Simulation summary

r2SCAN+rVV10 gives calcium-doped monoclinic HfO$_2$, S.G. P21/c, 3.12% cation-site doping, O-site vacancies 1.56% compensating and 3.12% uncompensated (zero external stress, random alloy modelled by one Hf$_{31}$CaO$_{61}$ SQS) a mean Bader charge on Ca atoms of 1.48 e, a mean Bader charge on Hf atoms of 2.64 e and a mean Bader charge on O atoms of -1.37 e.
r2SCAN+rVV10 gives monoclinic (P21/c) ZrO2 with Ca on 6.25% of the cation sites and compensating vacancies on 3.12% of the O sites (clamped to the polar phase's (001) plane at +2% biaxial strain, in its own lowest orientation, one quasi-random Zr30Ca2O62 cell) a mean Bader charge on Ca atoms of 1.57 e, a mean Bader charge on Zr atoms of 2.68 e and a mean Bader charge on O atoms of -1.35 e.